Simulation summary

According to PW91, tetragonal SiIn (space group I-4m2) (pressure: 0.5 GPa) has a V/N of 21.9 Å3/atom.
At the PBE+D3(BJ) level, In2Ga2S3Se (space group P3m1) (+1.5% biaxial strain in the (0001) plane) shows an E_strain of 3.173 meV per atom and a mean biaxial stress (tension positive) of 1.435 GPa.
At the PBE level, InSb (space group Pmmn) (-0.5% biaxial strain in the (100) plane) shows a density of states within about 0.2 eV of the Fermi energy of 0.617 states/eV per atom, a mean Fermi velocity ⟨v_F⟩ of 7.896 10⁵ m/s, an E_strain of 0.260 meV per atom and a mean biaxial stress (tension positive) of -0.280 GPa.
At the PBEsol level, antifluorite dimagnesium plumbide (+0.75% biaxial strain parallel to (001)) shows a lowest Γ-point phonon frequency excluding acoustic modes (imaginary reported as negative) of 175.0 cm-1.